We ran r2SCAN meta-GGA on TaInAl2 (I4/mmm) and found that its bulk modulus K is 131 GPa. We ran r2SCAN meta-GGA on the (041) surface plane of Fe2SiB2 (Cmmm) and found that its vacuum work function is 4.69 eV. We ran a hydrogen-like model (on r2SCAN+rVV10's band mass) on C on N's site in WSi2N4 (R3m) (remark: a hydrogen-like estimate) and found that its dopant acceptor ionization energy EA − EV is 0.17 eV and its deepest defect level measured from the nearest band edge is 0.17 eV. We ran r2SCAN meta-GGA on the (11-1) surface plane of Li10Mg2O7 (C2/m) (remark: on (11−1), next to Li and O) and found that its r2SCAN activation energy for H2 dissociation from the gas phase is 0.24 eV, its activation barrier Ea for H2(ads) dissociation calculated with the r2SCAN functional is 0.34 eV and its DFT-r2SCAN transition-state energy for bond cleavage in H2 is 0.24 eV. When the (100) surface of KAl2O2N (Amm2) is calculated with r2SCAN+rVV10, the semilocal ionisation potential IP = E_vac − EV is 4.91 eV and the semilocal electron affinity χ = E_vac − EC is 0.67 eV. When Co2N (Pbcn) is calculated with r2SCAN meta-GGA, the largest atom-resolved magnetic moment is 1.11 μB, the volume magnetization μ0M is 0.00 T, the unsigned degree of spin polarisation at EF is 0.00 % and the energy gain of the FM state over the most stable alternative spin configuration is -26 meV per magnetic atom. We ran r2SCAN meta-GGA on HfNb4C3NH (Cm) and found that its mean atomic volume is 11.2 A^3/atom. We ran HSE06 hybrid DFT on LiCa3SbO6 (R-3c) and found that its computed smallest direct gap is 5.81 eV and its computed fundamental gap including spin–orbit effects is 5.48 eV. We ran r2SCAN meta-GGA on the (10-10) surface plane of LiCo3B2 (P6/mmm) and found that its γ_surf is 2.14 J/m2. We ran r2SCAN+D4 on ScTe3 (P3m1) and found that its formation energy per atom is -0.69 eV atom⁻¹. When the (313) surface plane of Pd6PtAu2Hg9 (Cmmm) is calculated with r2SCAN meta-GGA, the vacuum work function is 4.66 eV. We ran HSE06 hybrid DFT on SrMgC4 (P42/nnm) and found that its n-type Fermi surface complexity factor Nv*K* from HSE06 is 0.9, its HSE06 electron effective mass along the lightest direction is 0.89 m₀, its HSE06 conduction-band effective mass in the heavy-mass direction is 1.43 m₀, its minimum vertical separation between the two lowest conduction bands near the CBM (HSE06) is 0.12 eV, its assured HSE06 conduction-band complexity factor is 0.9 and its assured DOS mass md* for electrons from HSE06 is 0.96 m₀. When the (0001) surface of Zr4CuAl7 (P-3m1) is calculated with r2SCAN meta-GGA, the γ_surf is 1.62 J/m2. We ran r2SCAN meta-GGA on Be2GeCN4 (I-4) and found that its magnetic moment per atom is 0.00 Bohr magnetons per atom. We ran r2SCAN meta-GGA on Ir3O7 (P21/c) and found that its mass density is 10.62 g/cc, its E_hull (compound itself excluded from the hull) is 57 meV/atom, its cohesive energy Ec is 4.93 eV atom⁻¹ and its DOS at the Fermi level is 0.51 per eV per atom. When Mg8Hg3TcTe12 (P1) is calculated with r2SCAN+rVV10, the formation energy per atom is -0.64 eV atom⁻¹. When SmLuO2I2 (P4mm) is calculated with r2SCAN meta-GGA, the formation energy per atom is -2.94 eV atom⁻¹. When TmRhGa (Pnma) is calculated with r2SCAN meta-GGA, the G-modulus is 32 GPa and the Young's modulus is 88 GPa. When the (01-12) surface plane of LiAuF6 (R-3) is calculated with r2SCAN+rVV10, the semilocal ionisation potential IP = E_vac − EV is 9.99 eV and the semilocal electron affinity χ = E_vac − EC is 7.36 eV. When CsNi12AlTi2O18 (C2/m) is calculated with r2SCAN+U, the magnetic moment per atom is 0.00 Bohr magnetons per atom. When Tl2In2SeS3 (C2/c) (carriers: holes) is calculated with HSE06 with spin-orbit coupling where it matters, at 300 K, the hole density-of-states effective mass (HSE06) is 0.47 m₀. We ran r2SCAN meta-GGA on Cs2BaZn4Ga4Sb8O32 (P1) and found that its formation energy per atom is -1.78 eV atom⁻¹. We ran r2SCAN meta-GGA on KAgSe (P63/mmc) and found that its bulk modulus K is 32 GPa. When NbIn32Sn16Te15 (P2) is calculated with r2SCAN+rVV10, the largest atom-resolved magnetic moment is 1.75 μB and the volume magnetization μ0M is 0.03 T. When the H interstitial (H_i) in Ca4LaPd15 (P4/mmm) is calculated with r2SCAN meta-GGA, the H binding energy (one added atom) is 0.56 eV, the ΔV_rel(H_i) is 2.8 Å3 and the change in total magnetic moment of the cell on adding one H atom is 0.00 μB. When ordered Ga0.75Al0.25N (Pmn21) is calculated with DD-r2SCANH with spin-orbit coupling, the bandgap difference (lowest direct − fundamental, DD-r2SCANH) is 0.00 eV. We ran a learned potential, at 300 K with vibrations, on a structure that the potential relaxed and DFT didn't on Sr7PtSn8O24 (P4mm) and found that its volume at room temperature from a machine-learned potential including vibrational effects is 13.26 A^3/atom. When the (010) surface plane of MnIn4ON4 (Cmc21) is calculated with PET-MAD, the non-dissociative CH4 adsorption energy for structures optimised and evaluated with a machine-learning interatomic potential is -0.32 eV. When CdInPSe (R3m) is calculated with r2SCAN+rVV10, the computed smallest direct gap is 0.96 eV. We ran r2SCAN meta-GGA on AgCu2O4 (P21/c) and found that its mean atomic volume is 11.6 A^3/atom. When K3Er2RhS6 (C2/m) is calculated with the study of doping limits (r2SCAN, against HSE06's band edges), the E_pin(p-type) − E_VBM is -0.20 eV and the n-type Fermi-level pinning position below the conduction band edge is 0.45 eV. When Na11TlRh6F36 (P3) is calculated with r2SCAN meta-GGA (remark: the magnetic order is undecided), the magnetic moment per atom is 0.04 Bohr magnetons per atom.